Simulation summary

vacant O site near the boundary between non-crystalline La2O3 and non-crystalline SiO2, 0.1 Å from interface 2 in a-SiO2, coordinated by 2 La and 1 Si | HSE06 (remark: one site in one model; a metastable level; not converged with the cell's size; this method missed its lab check) | trap energy E_T − E_V for the +1/0 transition, with respect to the a-La2O3 valence band: 2.62 eV | thermodynamic transition level (+1/0), energy below the conduction band minimum of amorphous La2O3: 2.10 eV | trap energy E_T − E_V for the +1/0 transition, with respect to the a-SiO2 valence band: 4.79 eV | thermodynamic transition level (+1/0), energy below the conduction band minimum of amorphous SiO2: 2.68 eV
zinc-blende BN, complex formed by Mg substituting for B and Mg substituting for B (MgB–MgB), charge 0, spin 1, about C2v symmetry, nucleus: B with 4 N at 1.47 to 1.59 Å, 1.47 Å from the atom with the most spin, mean of 2 alike | DD-PBE0 on HSE06 geometries (remark: probably depends on the cell's size) | isotropic ¹¹B hyperfine coupling constant: -9.77 MHz | axial part b of the boron-11 hyperfine tensor (where A∥ = a + 2b): 1.17 MHz | spin density integrated over the atom's Voronoi cell: -0.006 electrons
PtSSe (S-Pt-Se from the bottom) on PtSe2 bilayer in AbC AbC stacking, site order bottom to top, uppercase = anion, coherently strained layers | rev-vdW-DF2 (remark: not checked against measurements) | electrostatic potential offset between vacuum plateaus (top minus bottom): 394.0 mV | rigid-layer shear mode frequency: 29.3 cm⁻¹ | interlayer breathing frequency ω_LB in the rigid-layer model: 29.0 cm⁻¹
β-phase Si3N4 (0001) surface functionalized with NH2 at 6.0 groups/nm² and NH at 6.0 groups/nm², etch step (*N)HfF3 + HF(g) + H2O(g) → *NH + HfF4(g) + H2O(g) (HF breaking the last Hf-N back bond, with H2O as the proton's relay; once the site has reacted with 2 HF; Hf in place of the reacting Si atom; the site also has a dative bond to *NH2), 1.50 nm² surface cell | HSE06-D3(BJ)//r2SCAN+rVV10 with a ωB97M-V cluster correction (remark: r2SCAN+rVV10 missed its lab check on barriers; a higher saddle may lie on the way) | E_a (from the adsorbed state): 1.18 eV | transition-state energy relative to the separated reactants: -0.26 eV | reverse barrier from the adsorbed products: 1.77 eV | overall activation energy (maximum energy rise from any state to any later state, desorption included): 2.74 eV
trigonal YOF, K substituting for Y (KY) | HSE06 (remark: this charge state isn't settled) | shortest K–F separation, defect charge +4: 2.38 Å | off-centre displacement of the K atom at charge +4: 0.24 Å | shortest K–F separation, defect charge +1: 2.34 Å | off-centre displacement of the K atom at charge +1: 0.53 Å | shortest K–F separation, defect charge 0: 2.36 Å | off-centre displacement of the K atom at charge 0: 0.48 Å
F/a-HfO2 at 6.7 F atoms nm⁻², N atom (bonded to H and 2 Si, and to Hf of the surface) of intact adsorbed SiMe3(NHSiMe3), adsorbed at a surface density of 0.84 × 10¹⁴ per cm² | r2SCAN+rVV10 (remark: one small patch, and a learned potential made the glass; the surface is metastable, as it has a lower form) | length of the N–H bond: 1.03 Å | minimum N–Si bond length: 1.81 Å | longest N–Si bond length: 1.83 Å | adsorbate–substrate bond distance d(N–Hf): 2.42 Å | height h above the top non-H atom of the adsorbate-free slab: -0.2 Å
amorphous In-Ga-Zn oxide (In:Ga:Zn = 1:3:2), O atom (bonded to 1 In and 2 Ga; 2.79 Å from the defect) at interstitial H (charge -1; as a hydroxyl; nearest metals Ga at 2.4 Å, Zn at 2.5 Å, In at 2.6 Å, Zn at 2.8 Å and Zn at 2.8 Å) | HSE06 on r2SCAN geometries (remark: such values missed their lab check; a learned potential made the glass; metals trap two of the electrons, and in HSE06 such forms are almost never as stable as charge +1) | ¹⁷O NMR quadrupolar coupling parameter C_Q: 5.39 MHz
wurtzite GaN, Sr substituting for Ga (SrGa), charge +1, spin 1, about Cs symmetry, nucleus: Sr with 5 N at 2.30 to 3.00 Å, part of the defect, 2.34 Å from the atom with the most spin | DD-PBE0 on HSE06 geometries (remark: the sign means little, as η is near 1) | electric quadrupole coupling constant of strontium-87: 54.5 MHz
a-InGaZnO4 (cooling rate 3 K/ps), O atom (of a hydroxyl; neighbours Zn at 2.01 Å (which has 4 O), Zn at 2.03 Å (4 O), In at 2.19 Å (6 O); H at 1.004 Å; 1.0 Å from the defect) at interstitial H (charge +1; as a hydroxyl; nearest metals Zn at 2.4 Å, Zn at 2.4 Å, In at 2.6 Å, Zn at 2.7 Å and In at 2.9 Å), convolved with a 1 eV broadening function, energies calibrated on the observed peak of ZnO | r2SCAN with a full core hole (remark: such values missed their lab check; a learned potential made the glass) | O K-edge onset energy (σ = 0.25 Mb): 534.06 eV | spectral centroid E_c of the oxygen K-edge absorption in the range 528 to 548 eV: 539.49 eV | photon energy at the only peak of the oxygen K-edge X-ray absorption spectrum: 538.9 eV
3C-SiC (F-43m), Au substituting for Si (AuSi), 3C polytype, charge 0, spin 3/2, about Td symmetry, nucleus: Au with 4 C at 2.12 to 2.13 Å, part of the defect and with the most spin | PBEsol on HSE06 geometries (remark: transition-metal guests' couplings missed their lab check; the orbital term is left out, and may be large) | ¹⁹⁷Au isotropic hyperfine coupling constant: -32.2 MHz | b(¹⁹⁷Au) (A_∥ = A_iso + 2b): 0.00 MHz
O_i near the a-SiO2/a-InGaZnO4 interface, 3.7 Å inside a-InGaZnO4 from interface 1, coordinated by 1 O (q = +2) or by 2 Ga and 1 In (q = -2) | TASK (remark: one site in one model; a metastable level in HSE06; the defect moves or rebonds away from this site; its depth differs with its charge; the same calculation in HSE06 missed its lab check) | trap energy E_T − E_V for the 0/-1 transition, with respect to the a-InGaZnO4 valence band: 1.10 eV
bare Al(111) surface, band of the rock of CH3 bonded to Si (the higher in wavenumber of 2 such; one mode per cell) at the reacting site after the step SiMe3* → SiMe2* + Me* (earlier: SiMe3(NMe2) dissociates at its bond to NMe2), cell area 1.1 nm² | PBEsol (remark: not checked against measurements; the product may have lower forms) | I_IR per cell (E ⊥ surface): 12 km/mol